Calculated properties

formula	symmetry	functional	ρ_calc [g/cm³]	mean NN distance [Å]	lattice parameter along the a axis [Å]	c-axis lattice parameter [Å]	average In-site bond length (3 nearest neighbors) [Å]
In2B2N3P	P-6m2, #187	rev-vdW-DF2	4.157	2.120	3.671	11.10	2.119